Calculated properties

| crystal | system | theory | remark | result |
|---|---|---|---|---|
| bare TiN(100) | Co atom (in C6H5CoO; bonded to 6 C, and to Ti of the surface) of the adsorbed product of the step CoCp(CO)2 → Co(C5H5)(CO)* + CO*, coverage 0.86 per nm² | r2SCAN on r2SCAN+rVV10 geometries | the product may have lower forms | Bader charge of Co (ground state) 0.24 e; Bader charge of Co (with the core hole, counting its charge) 0.21 e; adsorbate's gain of Bader electrons with the core hole (which overstates the charge transfer) 0.80 |
| interstitial-type O defect near the boundary of non-crystalline Al₂O₃ on non-crystalline In₃GaZn₂O₈ | 2.5 Å into the amorphous In3GaZn2O8 from interface 2, bonded to 1 Ga + 2 In + 1 Zn at charge +1, bonded to 3 In + 1 Zn at charge -2 | HSE | one site in one model; not converged with the cell's size; this method missed its lab check | effective correlation energy U (charge -1) -1.24 eV |